tetragonal TiSnO3 by a fit to the RPA's screening (on r2SCAN's bands) -> inverse screening radius 1.37 Å⁻¹
TlAlO2 (space group R32, no. 155) by a fit to the RPA's screening (on r2SCAN's bands) -> inverse screening radius 1.29 Å⁻¹
post-perovskite CaPtO3 by a fit to the RPA's screening (on r2SCAN's bands) -> inverse screening radius 1.46 Å⁻¹
3C-AlN by a fit to the RPA's screening (on r2SCAN's bands) -> inverse screening radius 1.38 Å⁻¹
In2Si2O7 (space group P41212, no. 92) by a fit to the RPA's screening (on r2SCAN's bands) -> inverse screening radius 1.44 Å⁻¹
K2LiSi4As5Te2 (space group Cmc21, no. 36) by a fit to the RPA's screening (on r2SCAN's bands) -> inverse screening radius 1.14 Å⁻¹
BeZrN2 (space group P3m1, no. 156) by a fit to the RPA's screening (on r2SCAN's bands) -> inverse screening radius 1.44 Å⁻¹
Mg4HfN4 (space group P-1, no. 2) by a fit to the RPA's screening (on r2SCAN's bands) -> inverse screening radius 1.32 Å⁻¹
LiAlO2 (space group P-4m2, no. 115) by a fit to the RPA's screening (on r2SCAN's bands) -> inverse screening radius 1.39 Å⁻¹
RbAlTe2 (space group I4/mcm, no. 140) by a fit to the RPA's screening (on r2SCAN's bands) -> inverse screening radius 1.15 Å⁻¹
BaSrPH (space group P21/c) by a fit to the RPA's screening (on r2SCAN's bands) -> inverse screening radius 1.17 Å⁻¹
Si3As4 (space group I-42m, no. 121) by a fit to the RPA's screening (on r2SCAN's bands) -> inverse screening radius 1.24 Å⁻¹